Simulation summary

- P at the Σ3 STGB (boundary plane (111), tilt axis [1-10]) in bcc Mo, interstitial, 5.82 solute atoms per nm²: r²SCAN + Landauer transport (remark: this method missed its lab check on pure metals' clean boundaries; the solute changed the boundary's structure; may not be converged) specific resistance added to the clean boundary's 0.404 fΩ m², specific resistance 1.19 fΩ m², mean electron reflection probability 59.0 %, Landauer conductance per area 0.4956 ×10¹⁵ S/m²